Simulation summary

Crystal & Space group & System & Functional & Result \\
\hline
(100) beta-silver gallate surface & - & thickness t = 5.5 Å & PBEsol & E_surf 0.77 J m⁻² \\
ZrSnS4 & Pmc21 & - & rVV10 & bulk elastic modulus 36 GPa \\